formula; case; functional; remark; result
amorphous In-Ga-O with In:Ga = 1:2; "O atom (neighbours Ga at 1.91 Å (which has 4 O), Ga at 2.04 Å (5 O), In at 2.20 Å (6 O); 3.63 Å from the defect) at interstitial H (charge -1; as H on metal; nearest metals Ga at 1.7 Å, In at 2.1 Å, Ga at 2.5 Å, Ga at 3.1 Å and Ga at 3.4 Å)"; r²SCAN ΔSCF; "not checked against measurements; a learned potential made the glass; usually not the lowest form at this charge; without the cell's charged background, about 0.2 eV higher per unit of positive charge"; core-level O 1s binding-energy shift (relative to its element's mean in the defect-free film) -0.86 eV
bare CoSi2(111), ending in a Si-Co-Si trilayer; "O atom (bonded to Ru, and to Si of the surface; one of 4 alike) of intact adsorbed RuO4, coverage 0.91 per nm²"; PBEsol ΔSCF on r²SCAN+rVV10 geometries; "not checked against measurements; partly dissociated, with a bond stretched by over 18%; may be in another magnetic state; at best metastable, as a reacted form is lower; a bond of the surface opens"; core-level O 1s binding-energy shift (relative to O bonded to Ru in gaseous RuO4, after adding the adsorbate-free surface's work function) -4.88 eV